| formula | symmetry | system | theory | result |
|---|---|---|---|---|
| cubic WMn$_{2}$Si | #225 | tantalum substituting for tungsten (Ta$_\text{W}$), 1-in-8 replacement | DFT-PBEsol | substitutional energy -0.51 eV |
| trigonal Zr$_{5}$Te$_{6}$ | #164 | lanthanum substituting for zirconium (La$_\text{Zr}$) (site 1 of 4), 1-in-15 replacement | DFT-HSE06 | substitutional energy -0.44 eV |
| YVN2 | P63/mmc | neutral Y vacancy, 32-atom cell | DFT-r2SCAN | average displacement of first-nearest-neighbor atoms away from the defect site 0.059 Å; largest displacement magnitude among host-lattice atoms 0.068 Å |
| Y3Cu2Zn4 | - | (001) film, about 8 Å thick (on the ordered crystal's own axes), with Lu for the outermost Y | DFT (LDA) | workfunction 3.95 eV |